First-principles data

Al2Pd2Ti3 (R-3m, #166), neutral aluminum-on-titanium antisite (next to 6 Al, 4 Pd and 4 Ti), 28-atom host supercell, chemical potentials taken from the elemental phases by r2SCAN+D3(BJ)-ATM (remark: doubtful: it includes the strain energy of another functional's geometry) -> E_form -0.14 eV
Ge2ZrF8 (C2/m, #12), two-dimensional structure, 1 layer thick by LDA -> electron affinity (EA) 2.74 eV
AlGa2PAs2(010) surface (Imm2, #44), 5.9 Å thick film by LDA -> valence band maximum below the vacuum level 5.62 eV
Zn2CuSr2Sb3 (P63/mmc, #194), neutral copper-on-zinc antisite, 48-atom supercell by r2SCAN -> average outward displacement of the defect's nearest neighbors -0.025 Å, displacement d_max of the most displaced host atom 0.073 Å
theta-TaN (P-6m2, #187), chromium-for-tantalum substitution, substituted fraction x = 1/18 by r2SCAN -> electronic DOS in a window of about ±0.4 eV centered on the Fermi energy 0.142 states/eV per atom
CrRbSe2 (R3m, #160) by LDA -> total magnetic moment per atom 0.75 μB/atom
NbO2I, bromine-for-iodine substitution in a sheet, Br doping level: 25% by PBEsol (remark: doubtful) -> valence band maximum below the vacuum level 5.93 eV
BaFeP (P4/nmm) by r2SCAN -> volume 24.8 Å³ per atom
Sc2Ni3Zn (P63/mmc), (10-10) surface, 12.9 Å film by HSE06 -> theoretical Eg 0.00 eV
Heusler Co2MnSi (Fm-3m, #225), gold-for-manganese substitution, substituted fraction x = 1/8 by PBEsol -> substitution energy 2.24 eV
Zr3TiTa6Si8 (P1) by HSE12s -> electronic DOS in a window of about ±0.4 eV centered on the Fermi energy 0.292 states/eV per atom, ΔH_mix relative to Ti2Ta3Si4 (P21/c) and Zr2Ta3Si4 (P21/c) 2.927 meV per atom
Na3PoF (Pm-3m, #221), neutral sodium-site vacancy, 40-atom host supercell, chemical potentials taken from the elemental phases by PET-MAD-S 1.6 (machine-learned potential) -> E_form 1.25 eV
Nb2SrBa3O9 (P-3m1, #164), gold-for-niobium substitution, substituted fraction x = 1/4 by PBEsol (remark: doubtful: two programs disagree under PBEsol) -> substitution energy 10.10 eV
Fr5Br2I3 (C2/m), (110) surface, 10.1 Å film by r2SCAN+D3(BJ)-ATM -> electron affinity (EA) 1.40 eV
Sn4Pb2CaBaO12 (P4/mmm, #123) by SevenNet-0 (machine-learned potential) -> enthalpy of formation -1.78 eV per atom
GeBi2S4 (R-3m, #166) by rVV10 -> reciprocal of the direction-averaged inverse hole effective mass 0.359 m_e